Simulation summary

Crystal  Symmetry  System  Theory  Remark  Isotropic component of the tin-119 hyperfine tensor [MHz]  Axial component b of the tin-119 hyperfine tensor (A∥ = A_iso + 2b) [MHz]
rutile stannic oxide  P4₂/mnm  Ga-F pair (Ga(Sn)–F(O)), charge +1, spin 1/2, about Cs symmetry, nucleus: Sn with 6 O at 2.05 to 2.09 Å, 4.86 Å from the atom with the most spin, mean of 2 alike  PBEsol on HSE06 geometries  the isotropic part lacks core polarization  21.1  -0.17